DFT results

According to transition-state theory on rev-vdW-DF2//r2SCAN+rVV10 (no better than guessing on published processes), the initial uptake of tetrakis(dimethylamido)zirconium after the inhibitor bis(dimethylamino)dimethylsilane (100 Pa; a layer with a one-molecule gap in each cell wherever it stays) on pristine Cu(111) against hydroxylated m-ZrO2(-111) carrying 4.5 μ-OH per nm² (precursor at 10 Pa) (remark: this method missed its lab check on sticking probabilities; first steps on ideal surfaces, not a film's selectivity; this approach missed its lab check on selectivity; uptake on Cu(111) may be too high) has a log10 of the uptake rate ratio of Cu(111) to ZrO2 at 150 °C of 0.3.